crystal, case, functional, remark, "infrared intensity (per cell, field normal to the surface) [km/mol]"
"SiO₂(101) (α-cristobalite, 4.9 single silanols/nm²)", "band of the O-C stretch of CH bonded to two C and O (mixed with the Si-O stretch of OH bonded to Si; the lower in wavenumber of 2 such; one mode per cell) at the reacting site after the step O-SiMe3* + [AlMe2(OiPr)]2 → O-Al2Me3(OiPr)2* + SiMe4 (earlier: SiMe3(NMe2) binds at O-H and loses NMe2 as HNMe2), A_cell = 1.6 nm²", r²SCAN+rVV10, not checked against measurements; the product may have lower forms, 3.8